Simulation summary

- ScCrAs2 (R-3m), (11-20) surface, 5.6 Å film: mBEEF vacuum work function 4.5 eV
- GaYLa2N (P4/mmm), neutral missing Y atom (v_{Y}), 30-atom host supercell: BEEF-vdW density of states within about 0.4 eV of the Fermi energy 0.592 states/eV per atom
- RuCo2PtAl4, (11-20) film, about 8 Å thick ({110} on the underlying cubic axes): r²SCAN (remark: doubtful) density of states within about 0.2 eV of the Fermi energy 0.509 states/eV per atom
- AlCu4 (10-10) surface (P-3m1), 9.1 Å thick film: PBEsol density of states within about 0.2 eV of the Fermi energy 0.328 states/eV per atom
- Sn2Ir, (311)-oriented film, ca. 8 Å thick, outermost tin exchanged for gallium: HISS calculated energy band gap 0.0 eV
- PdGeS3 (Cmc21), ultrathin sheet, 2-layer slab: LDA valence band maximum below the vacuum level 5.7 eV
- α-VSr2O4 (100) surface, 5.7 Å thick film: r²SCAN vacuum work function 2.4 eV
- Li6PO5Br (F-43m), neutral O interstitial, 52-atom cell, from the pure elements: r²SCAN (remark: doubtful: the run may have ended in a false, metastable or unconverged electronic or spin state) formation enthalpy 4.7 eV
- I (elemental iodine) (P2/c), neutral interstitial I (I_{i}), 32-atom host supercell: HISS calculated maximum gap around the Fermi energy 0.657 eV, largest local magnetic moment (spin contribution) 0.284 Bohr magnetons; vs lab value: undoped I2 (orthorhombic): band gap = 1.3 eV (approximate value)
- Mg2GeO4 (magnesium orthogermanate) (Pbam), (110) facet, 8.9 Å thick film: LDA (remark: doubtful: it includes the strain energy of another functional's geometry) surface energy per unit area 1.9 J/m²
- Ir2NbTiY (I-4m2), Au replacing Ir (Au_{Ir}), 1/10 substitution: r2SCAN+SOC (remark: doubtful: it includes the strain energy of another functional's geometry) substitutional energy 1.3 eV
- MoTa5W2 (P4/mmm): r²SCAN (remark: doubtful) RI at 589 nm 2.905
- ZrTi2H4 (Fd-3m), Hf substituting for Ti, 1 in 16: r2SCAN+SOC substitutional energy 0.4 eV
- B2 NiAl (Pm-3m), V substituting for Ni, 1 in 16: vdW-DF (remark: doubtful: it includes the strain energy of another functional's geometry) substitutional energy 1.6 eV
- niobium gallium carbide MAX phase, Bi replacing Nb (Bi_{Nb}), 1/16 substitution: r2SCAN+SOC density of states within about 0.4 eV of the Fermi energy 0.411 states/eV per atom
- AlAgAu2 (110) surface (P4/mmm), 8.7 Å thick film: r2SCAN+D3(BJ) (remark: doubtful) density of states within about 0.2 eV of the Fermi energy 0.312 states/eV per atom